Computed values

Compound	Case	Functional	Remark	Energy of formation from the perovskites, 0.875 CaTiO<sub>3</sub> + 0.125 CaSnO<sub>3</sub> [meV per formula unit]
Sn-substituted perovskite CaTiO<sub>3</sub> (1 Sn on Ti sites per 8 formula units)	stress σ = 0	r2SCAN+rVV10	not checked against measurements	22.8